r2SCANh run on AgS2Y (I4_1md, #109) finished: calculated minimum direct band gap = 3.20 eV, mass density = 4.92 g/cm³, energy relative to the most stable decomposition products = 19 meV per atom